Calculated properties

compound, space group, case, theory, remark, result
BaNb2O3(PO4)2, "R-3c, #167", CB electrons, HSE06 with spin–orbit coupling, -, thermopower at 600 K for a doping level of 1e+18 cm⁻³ -807 μV K⁻¹; thermopower at 600 K for a doping level of 1e+19 cm⁻³ -609 μV K⁻¹; thermopower at 600 K for a doping level of 1e+20 cm⁻³ -410 μV K⁻¹; thermopower at 600 K for a doping level of 1e+21 cm⁻³ -212 μV K⁻¹
ordered PbZr0.5Ti0.5O3, "I4mm, #107", CB electrons, HSE06 with spin–orbit coupling, -, thermopower at 600 K for a doping level of 1e+18 cm⁻³ -454 μV K⁻¹; thermopower at 600 K for a doping level of 1e+19 cm⁻³ -261 μV K⁻¹; thermopower at 600 K for a doping level of 1e+20 cm⁻³ -108 μV K⁻¹; thermopower at 600 K for a doping level of 1e+21 cm⁻³ -80 μV K⁻¹
Sn2Sb2Te5, "P-3m1, #164", CB electrons, r2SCAN with spin–orbit coupling, "The undoped crystal's own electrons and holes change the coefficient by 10 μV/K or more up to 10¹⁸ per cm³ at 300 K, up to 10¹⁹ at 600 K and up to 10²⁰ at 900 K, and the second set's often at heavier doping and lower temperature too. Those values, of which some even have their sign reversed, hang on the gap, and on giving electrons and holes the same relaxation time. r2SCAN usually makes a gap too narrow. HSE06 gives these bands a gap of 0.15 eV", thermopower at 600 K for a doping level of 1e+19 cm⁻³ 16 μV K⁻¹; thermopower at 600 K for a doping level of 1e+20 cm⁻³ -136 μV K⁻¹; thermopower at 600 K for a doping level of 1e+21 cm⁻³ -98 μV K⁻¹
6H-ZnSe, -, p-type conduction, HSE06 with spin–orbit coupling, -, thermopower at 600 K for a doping level of 1e+18 cm⁻³ 585 μV K⁻¹; thermopower at 600 K for a doping level of 1e+19 cm⁻³ 387 μV K⁻¹; thermopower at 600 K for a doping level of 1e+20 cm⁻³ 197 μV K⁻¹; thermopower at 600 K for a doping level of 1e+21 cm⁻³ 71 μV K⁻¹
MgTiIrGa, F-43m, electrons, HSE06 with spin–orbit coupling, -, thermopower at 600 K for a doping level of 1e+18 cm⁻³ -796 μV K⁻¹; thermopower at 600 K for a doping level of 1e+19 cm⁻³ -598 μV K⁻¹; thermopower at 600 K for a doping level of 1e+20 cm⁻³ -401 μV K⁻¹; thermopower at 600 K for a doping level of 1e+21 cm⁻³ -216 μV K⁻¹
AgC2N3, P3121, holes, r2SCAN with spin–orbit coupling, -, thermopower at 600 K for a doping level of 1e+18 cm⁻³ 820 μV K⁻¹; thermopower at 600 K for a doping level of 1e+19 cm⁻³ 621 μV K⁻¹; thermopower at 600 K for a doping level of 1e+20 cm⁻³ 424 μV K⁻¹; thermopower at 600 K for a doping level of 1e+21 cm⁻³ 231 μV K⁻¹
Cs2PdI6, "Fm-3m, #225", p-type conduction, HSE06 with spin–orbit coupling, -, thermopower at 600 K for a doping level of 1e+18 cm⁻³ -159 μV K⁻¹; thermopower at 600 K for a doping level of 1e+19 cm⁻³ 351 μV K⁻¹; thermopower at 600 K for a doping level of 1e+20 cm⁻³ 321 μV K⁻¹; thermopower at 600 K for a doping level of 1e+21 cm⁻³ 150 μV K⁻¹
ThGa2, P6/mmm, electrons, HSE06 with spin–orbit coupling, -, thermopower at 600 K for a doping level of 1e+18 cm⁻³ -68 μV K⁻¹; thermopower at 600 K for a doping level of 1e+19 cm⁻³ -68 μV K⁻¹; thermopower at 600 K for a doping level of 1e+20 cm⁻³ -67 μV K⁻¹; thermopower at 600 K for a doping level of 1e+21 cm⁻³ -54 μV K⁻¹
Bi4Te5S, Cm, electrons, r2SCAN with spin–orbit coupling, "The undoped crystal's own electrons and holes change the coefficient by 10 μV/K or more up to 10¹⁹ per cm³ at 300 K, up to 10¹⁹ at 600 K and up to 10²⁰ at 900 K, and the second set's often at heavier doping and lower temperature too. Those values hang on the gap, and on giving electrons and holes the same relaxation time. r2SCAN usually makes a gap too narrow. HSE06 gives these bands a gap of 0.04 eV", thermopower at 600 K for a doping level of 1e+18 cm⁻³ -7 μV K⁻¹
BiTe, "P-3m1, #164", CB electrons, r2SCAN with spin–orbit coupling, "The undoped crystal's own electrons and holes change the coefficient by 10 μV/K or more up to 10²⁰ per cm³ at 300 K, up to 10²⁰ at 600 K and up to 10²⁰ at 900 K, and the second set's often at heavier doping and lower temperature too. Those values, of which some even have their sign reversed, hang on the overlap, and on giving electrons and holes the same relaxation time. r2SCAN can close a real gap. HSE06 gives these bands no gap", thermopower at 600 K for a doping level of 1e+18 cm⁻³ 6 μV K⁻¹; thermopower at 600 K for a doping level of 1e+19 cm⁻³ 0 μV K⁻¹; thermopower at 600 K for a doping level of 1e+20 cm⁻³ -63 μV K⁻¹; thermopower at 600 K for a doping level of 1e+21 cm⁻³ -58 μV K⁻¹
BaZnSi, "P63/mmc, #194", CB electrons, HSE06 with spin–orbit coupling, -, thermopower at 600 K for a doping level of 1e+18 cm⁻³ 0 μV K⁻¹
hexagonal GeSb4Te7, P-3m1, electrons, HSE06 with spin–orbit coupling, -, thermopower at 600 K for a doping level of 1e+18 cm⁻³ -22 μV K⁻¹